In-Ga-Zn oxide (amorphous, 1:3:6 metal atomic ratio), Ga atom (bonded to 4 O; 2.26 Å from the defect) at interstitial H (charge -1; as a hydroxyl; nearest metals Ga at 2.3 Å, Zn at 2.4 Å, Zn at 2.5 Å, Zn at 2.6 Å and Zn at 2.6 Å) | HSE06 on r²SCAN geometries (remark: such values missed their lab check; a learned potential made the glass; metals trap two of the electrons, and in HSE06 such forms are almost never as stable as charge +1; includes a lasting rearrangement of the glass) | ⁷¹Ga quadrupolar coupling constant C_Q -21.5 MHz
In-Ga-Zn oxide (amorphous, 2:1:2 metal atomic ratio), Ga atom (bonded to 4 O at 1.80 to 1.90 Å), defect-free quenched configuration #3 | r²SCAN with semicore states (remark: such values missed their lab check; a learned potential made the glass) | ⁷¹Ga quadrupolar coupling constant C_Q 21.4 MHz
amorphous InGaZnO4 (cooled at 3 K/ps), Ga atom (bonded to 5 O; 3.08 Å from the defect) at an O vacancy (charge 0; the missing O was bonded to 3 In and 1 Zn; nearest metals In at 1.4 Å, In at 2.0 Å, In at 2.7 Å, Zn at 2.7 Å and Ga at 3.1 Å) | r2SCAN (remark: such values missed their lab check; a learned potential made the glass; it may ionize in a larger cell) | ⁷¹Ga quadrupolar coupling constant C_Q 21.1 MHz | EFG asymmetry parameter η 0.21
amorphous gallium-zinc oxide (5:1 Ga:Zn), Ga atom (bonded to 4 O at 1.81 to 1.88 Å), defect-free quenched configuration #1 | HSE06 on r²SCAN geometries (remark: such values missed their lab check; a learned potential made the glass) | ⁷¹Ga quadrupolar coupling constant C_Q -10.9 MHz
amorphous In-Ga-Zn oxide (In:Ga:Zn = 2:3:1), Ga atom (bonded to 5 O; 3.93 Å from the defect) at an O vacancy holding one H (charge +1; as H on metal; the missing O was bonded to 2 In and 1 Ga; nearest metals Ga at 1.7 Å, In at 2.1 Å, In at 3.3 Å, In at 3.5 Å and Ga at 3.6 Å) | r2SCAN (remark: such values missed their lab check; a learned potential made the glass) | ⁷¹Ga quadrupolar coupling constant C_Q 14.1 MHz | EFG asymmetry parameter η 0.34
amorphous In-Ga-Zn oxide (In:Ga:Zn = 3:1:1), Ga atom (bonded to 4 O at 1.81 to 1.91 Å), defect-free, quenched sample 2 | r2SCAN (remark: such values missed their lab check; a learned potential made the glass) | ⁷¹Ga quadrupolar coupling constant C_Q -14.6 MHz | EFG asymmetry parameter η 0.80
amorphous gallium-zinc oxide (1:2 Ga:Zn), Ga atom (bonded to 4 O at 1.83 to 1.88 Å) (the 2nd highest in coupling of 3 such), defect-free quenched configuration #2 | r²SCAN with semicore states (remark: such values missed their lab check; a learned potential made the glass; the sign means little, as η is near 1) | ⁷¹Ga quadrupolar coupling constant C_Q 14.3 MHz
amorphous Ga2O3, Ga atom (with a share of the trapped electrons; neighbours O at 1.99, 2.02, 2.13 and 2.26 Å; nearest metal Ga at 2.45 Å; 1.45 Å from the defect) at an O vacancy (charge 0; the missing O was bonded to 3 Ga; nearest metals Ga at 1.4 Å, Ga at 1.5 Å, Ga at 2.3 Å, Ga at 3.2 Å and Ga at 3.6 Å) | HSE06 on r²SCAN geometries (remark: such values missed their lab check; a learned potential made the glass) | ⁷¹Ga quadrupolar coupling constant C_Q -26.8 MHz | EFG asymmetry parameter η 0.33
In-Ga-Zn oxide (amorphous, 1:1:2 metal atomic ratio), Ga atom (bonded to 4 O; 3.79 Å from the defect) at an O vacancy (charge +2; the missing O was bonded to 1 In, 1 Ga and 2 Zn; nearest metals Zn at 2.4 Å, In at 2.5 Å, Zn at 2.7 Å, Zn at 2.9 Å and Ga at 3.0 Å) | LAK on r²SCAN geometries (remark: such values missed their lab check; a learned potential made the glass; includes a lasting rearrangement of the glass) | ⁷¹Ga quadrupolar coupling constant C_Q -10.7 MHz
In-Ga-Zn oxide (amorphous, 2:1:1 metal atomic ratio), Ga atom (bonded to 4 O; 3.29 Å from the defect) at an O vacancy (charge +2; the missing O was bonded to 2 In and 2 Zn; nearest metals Zn at 1.8 Å, Zn at 2.1 Å, In at 2.3 Å, In at 2.7 Å and Ga at 3.3 Å) | LAK on r²SCAN geometries (remark: such values missed their lab check; a learned potential made the glass; includes a lasting rearrangement of the glass) | ⁷¹Ga quadrupolar coupling constant C_Q -14.8 MHz
amorphous indium-gallium oxide (1:5 In:Ga), Ga atom (bonded to 4 O; 3.71 Å from the defect) at an O vacancy holding one H (charge +1; as H on metal; the missing O was bonded to 1 In and 2 Ga; nearest metals Ga at 1.8 Å, In at 2.2 Å, Ga at 2.3 Å, Ga at 3.4 Å and Ga at 3.7 Å) | r2SCAN (remark: such values missed their lab check; a learned potential made the glass) | ⁷¹Ga quadrupolar coupling constant C_Q 23.0 MHz | EFG asymmetry parameter η 0.65
amorphous In-Ga oxide (In:Ga = 1:1), Ga atom (bonded to 5 O at 1.87 to 2.06 Å), defect-free, quenched sample 1 | r²SCAN with semicore states (remark: such values missed their lab check; a learned potential made the glass) | ⁷¹Ga quadrupolar coupling constant C_Q 14.4 MHz
amorphous Ga-Zn oxide (Ga:Zn = 1:1), Ga atom (bonded to 5 O; 3.24 Å from the defect) at interstitial H (charge -1; as a hydroxyl; nearest metals Ga at 2.4 Å, Zn at 2.4 Å, Zn at 2.7 Å, Zn at 3.1 Å and Zn at 3.2 Å) | HSE06 on r²SCAN geometries (remark: such values missed their lab check; a learned potential made the glass; metals trap two of the electrons, and in HSE06 such forms are almost never as stable as charge +1; includes a lasting rearrangement of the glass; the sign means little, as η is near 1) | ⁷¹Ga quadrupolar coupling constant C_Q -14.9 MHz
amorphous In-Ga-Zn oxide (In:Ga:Zn = 1:2:1), Ga atom (with a share of the trapped electrons; neighbours O at 1.89, 1.91 and 2.00 Å; nearest metal In at 2.76 Å; 1.65 Å from the defect) at an O vacancy (charge 0; the missing O was bonded to 1 In, 2 Ga and 1 Zn; nearest metals Ga at 1.6 Å, In at 1.7 Å, Ga at 2.5 Å, Zn at 2.6 Å and In at 3.8 Å) | r2SCAN (remark: such values missed their lab check; a learned potential made the glass; the sign means little, as η is near 1) | ⁷¹Ga quadrupolar coupling constant C_Q -21.0 MHz | EFG asymmetry parameter η 0.98
amorphous In-Ga oxide (In:Ga = 1:2), Ga atom (bonded to 5 O; to 6 O without the defect; 3.64 Å from the defect) at an O vacancy holding one H (charge -1; as H on metal; the missing O was bonded to 4 In; nearest metals In at 2.0 Å, In at 2.1 Å, In at 2.2 Å, In at 2.8 Å and Ga at 3.3 Å) | LAK on r²SCAN geometries (remark: such values missed their lab check; a learned potential made the glass; metals trap two of the electrons, and in HSE06 such forms are almost never as stable as charge +1) | ⁷¹Ga quadrupolar coupling constant C_Q -29.9 MHz
In-Ga-Zn oxide (amorphous, 1:3:2 metal atomic ratio), Ga atom (bonded to 4 O; 3.94 Å from the defect) at interstitial H (charge +1; as a hydroxyl; nearest metals Ga at 2.5 Å, Ga at 2.6 Å, In at 2.9 Å, In at 3.3 Å and Zn at 3.5 Å) | HSE06 on r²SCAN geometries (remark: such values missed their lab check; a learned potential made the glass) | ⁷¹Ga quadrupolar coupling constant C_Q 10.7 MHz
In-Ga-Zn oxide (amorphous, 3:1:2 metal atomic ratio), Ga atom (bonded to 4 O; 2.90 Å from the defect) at an O vacancy holding one H (charge -1; as H on metal; the missing O was bonded to 2 In and 1 Ga; nearest metals Ga at 1.8 Å, In at 2.2 Å, In at 2.4 Å, Ga at 3.4 Å and Zn at 3.5 Å) | r2SCAN (remark: such values missed their lab check; a learned potential made the glass; it may ionize in a larger cell; metals trap two of the electrons, and in HSE06 such forms are almost never as stable as charge +1) | ⁷¹Ga quadrupolar coupling constant C_Q -15.8 MHz | EFG asymmetry parameter η 0.38
amorphous In-Ga-Zn oxide (In:Ga:Zn = 4:1:1), Ga atom (bonded to 5 O; 3.60 Å from the defect) at interstitial H (charge -1; as H on metal; nearest metals In at 1.8 Å, In at 2.1 Å, Zn at 2.2 Å, Zn at 2.8 Å and Ga at 3.0 Å) | r2SCAN (remark: such values missed their lab check; a learned potential made the glass; the structure isn't a minimum in HSE06; usually not the lowest form at this charge) | ⁷¹Ga quadrupolar coupling constant C_Q -11.4 MHz | EFG asymmetry parameter η 0.75
amorphous In-Ga-Zn oxide (In:Ga:Zn = 2:2:1), Ga atom (bonded to 4 O at 1.83 to 1.88 Å), defect-free, quenched sample 6 | r²SCAN with semicore states (remark: such values missed their lab check; a learned potential made the glass) | ⁷¹Ga quadrupolar coupling constant C_Q -13.7 MHz